Calculated properties

[r2SCAN+rVV10] HgC4N3H5Cl2 (P21/m), (001) slab, H-terminated, with C and 2 H beneath, from the bulk band edges: ionization energy = 5.8 eV